formula & case & method & remark & minimum N-Ge distance between adsorbate N and surface Ge [Å] & largest change in C-N bond length on adsorption [Å] & maximum adsorption-induced C–C bond length change [Å] \\
\hline
pyridine adsorbed on Ge(100)-(2×1), with one Cl on each dimer atom & 0.78 intact molecules per nm² & r²SCAN+rVV10 & a bond of the surface opens & 1.98 & 0.012 & -0.011 \\